{"compound": "cubic perovskite barium zirconate", "system": "-0.75% (001) biaxial strain", "method": "GGA-PBE", "lowest optical phonon at the zone centre (negative if imaginary) [cm⁻¹]": 95.92, "mean electronic relative permittivity": 4.872, "measured": "unstrained BaZrO3 (Pm-3m): electronic permittivity 4"}
{"compound": "RuPt2Ni3Si3", "space_group": "Amm2", "method": "SevenNet-l3i5 (machine-learned potential)", "lowest optical phonon at the zone centre (negative if imaginary) [cm⁻¹]": 78.32}
{"compound": "trigonal Hg6 S5 Se1", "space_group": "P3m1", "method": "GGA-PBEsol", "lowest optical phonon at the zone centre (negative if imaginary) [cm⁻¹]": 17.22}
{"compound": "rhombohedral Ba1 F2 I2 Pb1", "space_group": "R-3m", "method": "SevenNet-0 (machine-learned potential)", "lowest optical phonon at the zone centre (negative if imaginary) [cm⁻¹]": -110.0}